* BaPtRhO6 (P312): HSE06 computed E_gap 0.49 eV
* LaBi₂O₄At (P4/mmm, No. 123): HSE06 computed E_gap 1.14 eV
* V₅NiRh₄ (Pmmm, No. 47): r2SCAN computed E_gap 0.00 eV
* La3PtSi3 (C2/m): r2SCAN computed E_gap 0.00 eV